HfN (hafnium(III) nitride) (space group Fm-3m), Rh replacing N by r2SCAN (remark: not checked against measurements) -> solution energy of Rh relative to bulk Rh and N₂ 6.13 eV
luzonite-type Ga₀.₇₅Al₀.₂₅As, Rh replacing Ga, ordered alloy, chemical potentials referenced to the elemental phases by HSE06 (remark: a hybrid suits this metal reservoir poorly; not checked against measurements) -> defect formation energy at the valence band maximum (q = -2) 4.16 eV
PtSi (platinum monosilicide) (space group Pnma), free-standing 1.45 nm thick (010) film, 8-atomic-layer film with current flowing along [100] at 300 K by PBEsol + non-self-consistent spin-orbit coupling on rescaled r2SCAN geometries (remark: not checked against measurements) -> ballistic conductance per unit width at E − EF = -0.2 eV 7.30 G₀/nm, ballistic conductance per unit width at E − EF = -0.1 eV 7.59 G₀/nm, ballistic conductance per unit width at E − EF = +0.1 eV 7.58 G₀/nm, ballistic conductance per unit width at E − EF = +0.2 eV 7.12 G₀/nm
Si₄₀C₄₄H₆₀ model of a-SiC:H at 42 at% H, reaction Si-C + HCl → Si-Cl + H-C of one molecule with one Si-C bond, one representative site: d(Si–C) = 1.88 Å, attacked Si neighbors 4 C, leaving C neighbors 2 H + 2 Si, ∠Si–C–X = 107°, 108°, 111° from this bond by r2SCAN on r2SCAN+rVV10 geometries (remark: barely checked against measurements; the glass is a bond-switching model; probably about 0.2 eV too low, to judge by coupled cluster on molecules) -> relative TS energy ΔETS (w.r.t. the gas-phase reactant and guest-free glass) 2.35 eV, reaction barrier measured from the molecule's most stable state beside the bond 2.40 eV
O₂/GaP(110) adsorption system with a bare substrate, coverage 0.80 per nm², reacted: split into 2 × O (on Ga and P), 1 O-O bond opened by RPBE-D3//r2SCAN+rVV10 (remark: the same calculation in r2SCAN+rVV10 missed its lab check; other products may be lower) -> reactive adsorption energy from the gas (negative if exothermic) -4.03 eV
C_O-H complex near the a-Al₂O₃/a-In₃GaZn₂O₈ interface, z = 2.3 Å into amorphous In₃GaZn₂O₈, with z = 0 at interface 1 by HISS (remark: one site in one model; one charge is only metastable; includes a wider rearrangement of the stack; its depth differs with its charge; the same calculation in HSE06 missed its lab check) -> E(+3/+2) − EV, with EV of amorphous In₃GaZn₂O₈ 4.69 eV
4H-carborundum, B replacing C adjacent to Be replacing Si, 4H polytype, charge 0, spin 1/2, on the hexagonal site of Si and the quasi-cubic site of C, about Cs symmetry, nucleus: Si with 3 C at 1.87 to 1.90 Å and 1 B at 1.93 Å, 1.93 Å from the atom with the most spin by r2SCAN on HSE06 geometries (remark: this charge is never the stable one; probably depends on the cell's size; the isotropic part lacks core polarization) -> isotropic ²⁹Si hyperfine parameter A_iso 10.2 MHz, anisotropic ²⁹Si hyperfine constant b (A∥ = a + 2b) 0.37 MHz
Al₃Ru₂ (space group I4/mmm), He trapped at a vacancy of Ru by PBEsol on rescaled r2SCAN geometries (remark: not checked against measurements) -> log₁₀ cv for 50% He trapping at 100 °C (cv in vacancies per host atom) -36.7, log₁₀ cv for 50% He trapping at 400 °C (cv in vacancies per host atom) -20.6, log₁₀ cv for 50% He trapping at 800 °C (cv in vacancies per host atom) -13.1